First-principles data

## bond scission of adsorbed MoOCl2 that gives MoCl2* and O* on molybdenum (111)
harmonic transition-state theory on rev-vdW-DF2 results
remark: this method missed its lab check on barriers
log₁₀ of the forward rate constant kf (s⁻¹) at 200 °C: 6.3
log₁₀ of the forward rate constant kf (s⁻¹) at 300 °C: 7.6
log₁₀ of the forward rate constant kf (s⁻¹) at 400 °C: 8.4
common logarithm of the rate constant of the back reaction in s⁻¹ per site, at 300 °C and unit coverages: 7.3

## splitting of surface-bound SiH into adsorbed hydrogen and silicon atoms on Ru(10-11)
harmonic transition-state theory on r2SCAN+rVV10//rev-vdW-DF2 results
remark: the same calculation in rev-vdW-DF2 missed its lab check on barriers; the saddle is mainly another motion than the bond's breaking
log₁₀ of the forward rate constant kf (s⁻¹) at 200 °C: 8.1
log₁₀ of the forward rate constant kf (s⁻¹) at 300 °C: 9.0
log₁₀ of the forward rate constant kf (s⁻¹) at 400 °C: 9.6
common logarithm of the rate constant of the back reaction in s⁻¹ per site, at 300 °C and unit coverages: 5.3